{"compound": "Al2GaInSb4", "space_group": "Pmm2, no. 25", "system": "neutral H_i defect, 32-atom supercell, elemental reference states", "method": "PBE+D3", "formation enthalpy [eV]": 1.38}
{"compound": "CoFe3(010) surface", "space_group": "Cmmm, no. 65", "system": "thickness t = 5.9 Å", "method": "PBEsol", "electron work function [eV]": 4.98}
{"compound": "ordered ZnSe0.8Te0.2", "space_group": "I-4m2, no. 119", "method": "Stillinger-Weber (force field)", "average volume per atom [Å3/atom]": 24.0}
{"compound": "NbS2I2", "system": "Te_I defect in a sheet, 8.33% Te doping", "method": "r2SCAN", "E_vac − E_VBM [eV]": 5.71}